{"compound": "Mg5In2", "space_group": "Cmcm", "method": "r2SCAN meta-GGA", "interband ε2 (0.5 eV)": 80, "interband ε2 (0.75 eV)": 58, "interband ε2 (1 eV)": 49, "interband ε2 (1.25 eV)": 64, "interband ε2 (1.5 eV)": 53, "interband ε2 (2 eV)": 24}